Calculated properties

We ran r2SCAN + spin-orbit coupling on Ba5Hf4S13 in I4/mmm (remark: The undoped crystal's own electrons and holes change the coefficient by 10 μV/K or more up to 10¹⁹ per cm³ at 900 K, and the second set's often at heavier doping and lower temperature too. Those values hang on the gap, and on giving electrons and holes the same relaxation time. r2SCAN usually makes a gap too narrow. HSE06 gives these bands a gap of 1.37 eV) and found that its thermoelectric power of the undoped crystal at 600 K is -562 μV K⁻¹ and its thermoelectric power of the undoped crystal at 900 K is -374 μV K⁻¹. When NaCl-type lanthanum monobismuthide is calculated with r2SCAN + spin-orbit coupling (remark: The undoped crystal's own electrons and holes change the coefficient by 10 μV/K or more up to 10²⁰ per cm³ at 300 K, up to 10²⁰ at 600 K and up to 10²¹ at 900 K, and the second set's often at heavier doping and lower temperature too. Those values, of which some even have their sign reversed, hang on the overlap, and on giving electrons and holes the same relaxation time. r2SCAN can close a real gap. HSE06 gives these bands no gap), the thermoelectric power of the undoped crystal at room temperature is -11 μV K⁻¹, the thermoelectric power of the undoped crystal at 600 K is -17 μV K⁻¹ and the thermoelectric power of the undoped crystal at 900 K is -17 μV K⁻¹. When CdGa4As4S in R3m, #160 is calculated with r2SCAN + spin-orbit coupling (remark: The undoped crystal's own electrons and holes change the coefficient by 10 μV/K or more up to 10¹⁸ per cm³ at 900 K, and the second set's often at heavier doping and lower temperature too. Those values hang on the gap, and on giving electrons and holes the same relaxation time. r2SCAN usually makes a gap too narrow. HSE06 gives these bands a gap of 1.17 eV), the undoped a-axis Seebeck coefficient at 600 K is -449 μV K⁻¹, the undoped a-axis Seebeck coefficient at 900 K is -325 μV K⁻¹, the intrinsic Scc(600 K) is -705 μV K⁻¹ and the intrinsic Scc(900 K) is -484 μV K⁻¹. We ran r2SCAN + spin-orbit coupling on Ag3SbS4 in Pmn2_1, #31 (remark: The undoped crystal's own electrons and holes change the coefficient by 10 μV/K or more up to 10¹⁸ per cm³ at 600 K and up to 10¹⁹ at 900 K, and the second set's often at heavier doping and lower temperature too. Those values, of which some even have their sign reversed, hang on the gap, and on giving electrons and holes the same relaxation time. r2SCAN usually makes a gap too narrow. HSE06 gives these bands a gap of 1.20 eV) and found that its intrinsic Scc(300 K) is -756 μV K⁻¹, its intrinsic Scc(600 K) is -361 μV K⁻¹ and its intrinsic Scc(900 K) is -232 μV K⁻¹. We ran HSE06 + spin-orbit coupling on Y3NTe3 in P2_1/c, #14 and found that its intrinsic thermopower along the most conductive direction at 900 K is 527 μV K⁻¹, its intrinsic Seebeck coefficient along the second most conductive axis at 900 K is 298 μV K⁻¹ and its undoped Seebeck coefficient along the third-best conducting direction at 900 K is 352 μV K⁻¹. We ran r2SCAN + spin-orbit coupling on Sr3TeSe2 in P-3m1, #164 and found that its thermoelectric power of the undoped crystal at 900 K is -574 μV K⁻¹. We ran r2SCAN + spin-orbit coupling on Sr2CaAl2As4 in C2/m (remark: The undoped crystal's own electrons and holes change the coefficient by 10 μV/K or more up to 10¹⁸ per cm³ at 600 K and up to 10¹⁹ at 900 K, and the second set's often at heavier doping and lower temperature too. Those values, of which some even have their sign reversed, hang on the gap, and on giving electrons and holes the same relaxation time. r2SCAN usually makes a gap too narrow. HSE06 gives these bands a gap of 0.78 eV) and found that its undoped Seebeck coefficient along the third-best conducting direction at room temperature is 225 μV K⁻¹, its undoped Seebeck coefficient along the third-best conducting direction at 600 K is 168 μV K⁻¹ and its undoped Seebeck coefficient along the third-best conducting direction at 900 K is 138 μV K⁻¹. When Pt2Ge3 in Pnma is calculated with r2SCAN + spin-orbit coupling (remark: The undoped crystal's own electrons and holes change the coefficient by 10 μV/K or more up to 10²¹ per cm³ at 300 K, up to 10²¹ at 600 K and up to 10²¹ at 900 K, and the second set's often at heavier doping and lower temperature too. Those values, of which some even have their sign reversed, hang on the overlap, and on giving electrons and holes the same relaxation time), the undoped a-axis Seebeck coefficient at room temperature is 7 μV K⁻¹, the undoped a-axis Seebeck coefficient at 600 K is 12 μV K⁻¹, the undoped a-axis Seebeck coefficient at 900 K is 14 μV K⁻¹, the Seebeck coefficient along b at zero doping and T = 300 K is -5 μV K⁻¹, the Seebeck coefficient along b at zero doping and T = 600 K is -8 μV K⁻¹ and the Seebeck coefficient along b at zero doping and T = 900 K is -10 μV K⁻¹.